Simulation summary

ScAl7N8 (space group Cm), Sr on Sc's site, an ordered alloy | r²SCAN with HSE06 band edges + a polaron self-interaction correction (remark: this method missed its lab check on levels) | ZPL of the conduction-band-to-defect transition (initial charge state 0) 3.37 eV | Franck–Condon relaxation energy on electron trapping by the 0 charge state 0.74 eV | avg. phonon energy (e⁻ capture at q = 0) 70 meV | lower limit of the Huang-Rhys parameter for electron capture at q = 0 10.5 | configuration-coordinate crossing-point barrier for electron capture by the 0 charge state 2.35 eV | emission FWHM at 300 K for electron capture in charge state 0 0.57 eV
low quartz (SiO2), Li interstitial next to S substituting for O, N↑ − N↓ equivalent to 1 μB at q = 0 and 0 μB at q = -1 | r2SCAN meta-GGA (remark: one charge is never the lowest (negative U); such energies were too low in their lab check) | vertical PL energy, conduction band electron captured by the defect at q = 0 0.22 eV | vertical defect-to-conduction-band transition energy, initial charge -1 4.01 eV | classical (Franck-Condon) emission energy for radiative hole capture at charge -1 2.60 eV | vertical optical ionization energy, hole to the valence band, initial charge state 0 6.39 eV
alpha-Al2O3 (space group R-3c), Zr substituting for Al next to La substituting for Al, charge 0, spin 1/2, about C3 symmetry, nucleus: Al with 6 O at 1.84 to 2.01 Å, 3.56 Å from the atom with the most spin, mean of 3 alike | DD-PBE0 on HSE06 geometries (remark: the isotropic part lacks core polarization) | isotropic ²⁷Al HFCC 3.46 MHz | ²⁷Al dipolar hyperfine coupling b (A∥ = a_iso + 2b) 0.55 MHz
otherwise clean 1 ML Ge/Si(001)-(2×1), reaction GeCl3* → GeCl2* + Cl* (decomposition of an adsorbed fragment; the group's Cl moves to a surface Ge atom that is two bonds from its site, and its Ge atom bonds to a surface Ge atom that is two bonds from its site) at the two atoms of one dimer (Ge-GeCl3 and Ge-Cl), in-plane supercell area 2.36 nm² | rev-vdW-DF2//r²SCAN+rVV10 (remark: not checked against measurements) | reaction energy to the product at the most stable site found -0.37 eV
ordered Ga0.875Al0.125As (space group F-43m), Mo interstitial, ordered alloy | r²SCAN with HSE06 band edges (remark: a lower state may be missing; a further charge may be stable) | q_max (stable charge states) 2 e | lowest stable charge state 0.00 e
monoclinic HfO2 (space group P21/c), Ag substituting for Hf, charge +2, spin 1/2, about C1 symmetry, nucleus: Hf with 7 O at 2.02 to 2.24 Å, 2.15 Å from the atom with the most spin | PBEsol on HSE06 geometries | atomic spin population (Voronoi partitioning) -0.008 electrons
amorphous 1:4:1 indium-gallium-zinc oxide, O atom (bonded to 1 In and 2 Ga; to 2 In and 2 Ga without the defect; 3.57 Å from the defect) at an O vacancy holding one H (charge -1; as H on metal; the missing O was bonded to 1 In and 2 Ga; nearest metals In at 1.8 Å, Ga at 1.8 Å, Ga at 2.4 Å, Ga at 3.2 Å and Ga at 3.3 Å) | HSE06 on r²SCAN geometries (remark: such values missed their lab check; a learned potential made the glass; metals trap two of the electrons, and in HSE06 such forms are almost never as stable as charge +1) | ¹⁷O quadrupolar coupling constant C_Q 3.37 MHz
amorphous In-Ga-Zn oxide (In:Ga:Zn = 2:3:1), Ga atom (bonded to 4 O; 2.73 Å from the defect) at interstitial H (charge -1; as H on metal; nearest metals Ga at 1.6 Å, Ga at 2.3 Å, Ga at 2.5 Å, Ga at 2.7 Å and Ga at 3.0 Å) | HSE06 on r²SCAN geometries (remark: such values missed their lab check; a learned potential made the glass; usually not the lowest form at this charge; the sign means little, as η is near 1) | ⁷¹Ga quadrupolar coupling constant C_Q 21.2 MHz
IrSi (space group Pnma), diffusion of interstitial Mg, lattice parameters b < a < c | r2SCAN meta-GGA (remark: not checked against measurements) | Em along [010] 1.25 eV | in-plane migration barrier, (100) plane 1.75 eV | migration barrier in all three dimensions 2.18 eV | highest saddle-point energy along the Mg diffusion path relative to bulk Mg 2.84 eV | ΔE (true interstitial − most stable form, on a host atom's site) 0.85 eV | Em for the direct interstitial mechanism, solute never residing on a host site 0.90 eV
reaction Rh(hfac)(CO)2* → Rh(CO)2* + hfac* on Rh(211) precovered with 5.6 NH per nm², 1.78 nm² cell, hfac: hexafluoroacetylacetonate | harmonic transition-state theory on optB88-vdW//rev-vdW-DF2 (remark: the same calculation in rev-vdW-DF2 missed its lab check on clean surfaces' barriers; a lower path may have been missed; may be too fast, as any rise to the separated fragments isn't counted; DFT didn't follow the whole path) | log10 of the forward rate coefficient in s⁻¹ at 200 °C 6.4 | log10 of the forward rate coefficient in s⁻¹ at 300 °C 7.7 | log10 of the forward rate coefficient in s⁻¹ at 400 °C 8.6 | log10 of the reactive uptake coefficient at 300 °C, excluding site blocking by the layer 0.0
Ga replacing Si near the interface of SiO2 on the polar Al0.25Ga0.75N surfaces, 6.0 Å into the amorphous SiO2 from interface 1, the metal face, (0001), of Al0.25Ga0.75N against SiO2, at a site bonded to 4 O, Fermi level at the VBM of Al0.25Ga0.75N, against α-Ga and Si | HSE06 hybrid DFT (remark: one site in one model; includes a wider rearrangement of the stack; a hybrid's energy for a metal is a doubtful reference; not checked against measurements) | E^f (q = -1) 6.40 eV
4H-SiC (space group P63mc), Be substituting for C, 4H polytype, charge -1, spin 1/2, on the quasi-cubic site of C, about Cs symmetry, nucleus: Si with 4 C at 1.88 to 1.90 Å, 4.76 Å from the atom with the most spin, mean of 2 alike | DD-PBE0 on HSE06 geometries | atomic spin population (Voronoi partitioning) 0.013 electrons
hexagonal La2O3, interstitial O next to Y substituting for La, minimum-energy configuration at every charge state | HSE06 hybrid DFT (remark: not checked against measurements) | ΔEf (q = 0) at a hydrostatic volume change ΔV/V0 = -1.5% 81 meV | ΔEf (q = 0) at a hydrostatic volume change ΔV/V0 = +1.5% -80 meV | formation enthalpy change of the defect in charge state 0 with -2% equibiaxial strain in the (001) plane 11 meV | formation enthalpy change of the defect in charge state 0 with +2% equibiaxial strain in the (001) plane -56 meV | formation energy at -1% strain under [100] uniaxial stress relative to the unstrained crystal, charge state 0, energetically most favourable orientation -27 meV | formation energy at +1% strain under [100] uniaxial stress relative to the unstrained crystal, charge state 0, energetically most favourable orientation -41 meV
near-interface O vacancy in a-Al2O3/β-Ga2O3(-201), interface 1, depth 1.1 Å into a-Al2O3, 3 aluminum neighbors | HISS (remark: one site in one model; not converged with the cell's size; a lower structure may be missing; the same calculation in HSE06 missed its lab check) | effective correlation energy U (negative for negative-U behavior), charge state +1 -0.41 eV
Ta2N (space group P-31m), diffusion of interstitial Mg | r2SCAN meta-GGA | QB(Mg, TS) from Bader charge analysis 1.32 e | Mg magnetic moment at the saddle point 0 Bohr magnetons | defect relaxation volume in the saddle-point configuration 16.3 Å3 | shortest Mg-Ta interatomic distance at the saddle point 2.24 Å | shortest Mg-N interatomic distance at the saddle point 2.67 Å
hydroxylated bixbyite In2O3(111) substrate with 3.4 × 10¹⁴ bridging OH groups/cm², C atom (in C6H18N3Sn; bonded to 3 H and N; one of 6 alike) of the adsorbed product of the step O-H* + Sn(NMe2)4 → O-Sn(NMe2)3* + HNMe2, coverage 0.56 × 10¹⁴ cm⁻² | HSE06 ΔSCF on r²SCAN+rVV10 geometries (remark: not checked against measurements; the product may have lower forms) | C 1s BE shift vs. C bonded to 3 H and N in Sn(NMe2)4(g) -0.91 eV
ZrO2:Be (Pca2₁, 3.12% cation-site substitution, 1.56% of O sites vacant for charge balance), (001) layer under equibiaxial strain of -2%, one Zr31BeO63 special quasi-random cell, domain-wall-free polarization reversal through the tetragonal phase | HSE06 on r²SCAN+rVV10 geometries | calculated band gap (at the transition state) 5.49 eV
Si (space group Fd-3m), Co on Si's site at the 90° Shockley partial, Burgers vector 1/6⟨112⟩, line along ⟨110⟩, glide plane (111), core structure: glide set, with the double-period reconstruction, one defect per 15.4 Å of line | r2SCAN meta-GGA | dNN(Co) at the dislocation core, q = 0 2.24 Å | net atomic charge of Co at the dislocation core from Löwdin population analysis, charge state 0 0.57 e | Hirshfeld moment on the Co atom at the dislocation core (q = 0) 1.19 Bohr magnetons | distance of the lowest-energy site from the dislocation core centre, charge state 0 0.9 Å | excess Voronoi volume, in the undecorated dislocation core, of the lowest-energy site for defect charge 0 0.0 %
the reaction CHC* → C2* + H* on Si-terminated NbSi2(10-12) precovered with 11.7 Si per nm², 1.53 nm² cell | optB88-vdW//rev-vdW-DF2 (remark: the same calculation in rev-vdW-DF2 missed its lab check on clean surfaces' barriers; the layer has a lower arrangement that the search missed; the barrier may be too high, as the path starts above the reactants' lowest state; the surface itself rearranges; a lower path, on which other bonds change too, may exist) | TS energy shift, covered minus clean surface, gas-referenced 1.20 eV
O vacancy with added H near the interface of orthorhombic Hf0.5Zr0.5O2(100) on amorphous SiO2, offset 1.8 Å from interface no. 1 toward the interior of the orthorhombic Hf0.5Zr0.5O2 | HSE06 hybrid DFT (remark: one site in one model; the passivant doesn't stay bonded at the defect; its depth differs with its charge) | total spin magnetic moment (q = +3) 0.00 Bohr magnetons | length of the shortest bond formed by the H atom, with O, charge state +3 0.971 Å | intrinsic atomic orbital (IAO) partial charge of H in charge state +3 0.41 e
AlN, Ge substituting for Al next to B substituting for Al, charge 0, spin 1/2, about C1 symmetry, nucleus: N with 3 Al at 1.85 to 1.89 Å and 1 Ge at 2.03 Å, 2.03 Å from the atom with the most spin | r²SCAN on HSE06 geometries (remark: this charge is never the stable one) | ¹⁴N nuclear quadrupole coupling constant 1.47 MHz | atomic spin population (Voronoi partitioning) 0.179 electrons
HfO2/SiO2/Si0.75Ge0.25(001) (channel strained to Si), Si atom (bonded to 2 Si at 2.35 to 2.37 Å, 1 Ge at 2.39 Å and 1 Sb at 2.56 Å; bonded to the added Sb; 1.8 Å into the Si0.75Ge0.25 from the Si0.75Ge0.25/SiO2 interface at the channel's upper face) at a Si dangling bond (backed by one Ge, one O and one Si) with Sb in place of the Si (charge 0; 0.3 Å into the Si0.75Ge0.25 from the Si0.75Ge0.25/SiO2 interface at the channel's upper face) in a stack | HSE06 ΔSCF (remark: atoms' shifts narrowly missed their lab check; one small model of the interface; the alloy is an ordered stand-in; the frozen core made Si's shifts 12% too large in test molecules) | XPS binding-energy shift of Si 2p from the same atom's defect-free value 0.05 eV
amorphous 10:1:1 indium-gallium-zinc oxide, O atom (bonded to 3 In; 2.13 Å from the defect) at interstitial H (charge +1; as a hydroxyl; nearest metals In at 2.5 Å, In at 2.6 Å, In at 2.6 Å, In at 2.8 Å and In at 3.1 Å) | r2SCAN meta-GGA (remark: not checked against measurements; a learned potential made the glass; includes a lasting rearrangement of the glass; without the cell's charged background, about 0.2 eV higher per unit of positive charge; with the core hole its sign may differ) | ΔEB(O 1s, initial state) with respect to the pristine-film O average -0.14 eV | initial-state contribution to the O 1s binding energy shift, referenced to the same atom with no defect present 0.13 eV
P replacing Sc at the coincidence heterointerface of Al3Sc(111) and the Ta-terminated (0001) face of WC-prototype TaN, solute coverage 1 atom per 0.87 nm², 1:4 coincidence cell, 0° rotation, TaN strained -1.6% and -1.6% | r2SCAN meta-GGA (remark: not checked against measurements; an idealized interface, with no sites tried inside the TaN; the host has moments that may be an artifact; the conductor would break within itself first) | substitutional-solute segregation energy to the Al3Sc fracture surface from bulk Al3Sc (negative for favorable segregation) -1.14 eV